{"formula": "Ba3SrO4", "sg": "Cmmm", "case": "N on O's site, site 4h at 0.26 0 0.5, in the growth that favours it most", "xc": "r²SCAN with HSE06 band edges", "defect formation enthalpy with the Fermi energy at midgap [eV]": 1.14}
{"formula": "Au3 Nb1 Te4", "sg": "P-43m", "case": "point defect Mo_Nb", "xc": "HSE", "transition level ε(+/0) measured from the VBM [eV]": 0.62, "transition level ε(+/0) measured down from the CBM [eV]": 0.96, "transition level ε(0/-) measured from the VBM [eV]": 1.06, "transition level ε(0/-) measured down from the CBM [eV]": 0.51}
{"formula": "F3 Y1", "case": "W_i diffusion, orthorhombic, charge state +2, unpaired electrons: 2", "xc": "HSE", "remark": "this method missed its lab check", "diffusion barrier along [0 1 0] [eV]": 1.81}
{"formula": "Al1 Li3 N2", "sg": "Ia-3", "case": "point defect Li_i, in the growth regime where the defect forms most readily", "xc": "r²SCAN with HSE06 band edges", "formation energy at the VBM for charge state +1 [eV]": -1.07, "formation energy at the VBM for charge state 0 [eV]": 3.01}
{"formula": "Bi2 O6 Se1", "sg": "Ccce", "case": "point defect Va_Bi, chemical potentials set by the host's decomposition products", "xc": "r²SCAN with HSE06 band edges", "remark": "further charges may be stable", "formation energy at the VBM for charge state +1 [eV]": 2.21, "formation energy at the VBM for charge state 0 [eV]": 3.63, "formation energy at the VBM for charge state -1 [eV]": 4.84, "formation energy at the VBM for charge state -3 [eV]": 6.77}
{"formula": "O9 P2 Th2", "sg": "Cmce", "case": "excess electron self-trapped as a small polaron", "xc": "r²SCAN", "trapping energy E_trap [eV]": 0.86, "level depth from the CBM (E_CBM − E) [eV]": 2.00, "structural distortion energy ΔE_dist [eV]": 1.14, "hopping barrier [eV]": 0.15}
{"formula": "Ag1 Cu1 Hg1 S4 Si1", "sg": "I-4", "case": "point defect La_Hg", "xc": "HSE", "transition level ε(+/0) measured from the VBM [eV]": 1.45, "transition level ε(+/0) measured down from the CBM [eV]": 0.01}
{"formula": "CuAu-ordered InGaP2", "sg": "P-4m2", "case": "(112) surface, ending in P over InGa, from the bulk band edges", "xc": "HSE", "IP [eV]": 5.57}
{"formula": "14H-SiC(11-20) slab", "case": "outermost layer SiC, subsurface SiC", "xc": "r²SCAN", "E_surf [J/m2]": 3.10, "experiment": "SiC (hexagonal, P63mc): mean surface energy 3 J/m²"}
{"formula": "Ag5 O4 P1 Se1(100) slab", "sg": "P4/nmm", "case": "outermost layer 2 Ag, subsurface O, from the bulk band edges", "xc": "HSE", "electron affinity (EA) [eV]": 4.19}
{"formula": "In2S3", "sg": "I41/amd", "case": "interstitial In, in the growth that favours it most", "xc": "r²SCAN with HSE06 band edges", "remark": "further charges may be stable", "formation energy at the VBM for charge state +3 [eV]": -4.74, "formation energy at the VBM for charge state +2 [eV]": -3.02, "formation energy at the VBM for charge state +1 [eV]": -1.23, "formation energy at the VBM for charge state 0 [eV]": 0.62}
{"formula": "Cd1 Te1", "case": "nearest-neighbor As_Te–Va_Cd pair", "xc": "HSE", "remark": "the host may rearrange around As_Te–v_Cd(-1); As_Te–v_Cd can rearrange into a lower defect", "E_b for As_Te′ + Va_Cd^× → (As_Te-Va_Cd)′ (positive means attraction) [eV]": 0.42}